Calculated properties

According to r²SCAN+rVV10 with dielectric-dependent hybrid r²SCAN band edges, tetragonal InGaAs2(001) [zincblende (100)] with a cubic CuI(100) overlayer, fit 4 (remark: not checked against measurements) has an Ev(CuI) - Ev(InGaAs2) of -0.05 eV and an Ec(CuI) - Ec(InGaAs2) of 2.30 eV.

According to r²SCAN+rVV10 with HSE06 band edges, orthorhombic GeF2(101) with an orthorhombic YAlO3(110) overlayer has an Ev(YAlO3) - Ev(GeF2) of -0.94 eV and an Ec(YAlO3) - Ec(GeF2) of 1.27 eV.